Simulation summary

r2SCAN predicts that BaTiO3 (P63/mmc) has a bulk over shear modulus of 1.85, a longitudinal sound speed of 6.34 km/s, a transverse sound speed of 3.55 km/s, a mean sound speed of 3.95 km/s, a Debye temperature of 493 K and a minimum lattice thermal conductivity of 1.3 W/(m K). As measured, BaTiO3 (P4mm) has a longitudinal speed of sound of 5.65 km/s (293 K, sample density 5.5 g/cm3) and a transverse speed of sound of 2.9 km/s.